Simulation summary

When a Ga atom (bonded to 4 O; 3.45 Å from the defect) at interstitial H (charge -1; as H on metal; nearest metals Ga at 1.6 Å, In at 2.9 Å, Zn at 2.9 Å, In at 3.1 Å and Zn at 3.1 Å) in InGaZnO₄ (amorphous, low density, 4.75 g/cm³) is calculated with DFT-r2SCAN (remark: not checked against measurements; a learned potential made the glass; the structure isn't a minimum in HSE06; usually not the lowest form at this charge; includes a lasting rearrangement of the glass; without the cell's charged background, about 0.2 eV higher per unit of positive charge; with the core hole its sign may differ), the initial-state contribution to the Ga 1s binding energy shift from the average over Ga atoms in the defect-free film is 0.04 eV and the initial-state Ga 1s core-level shift (CLS) from the same atom's binding energy in the pristine structure is -0.23 eV.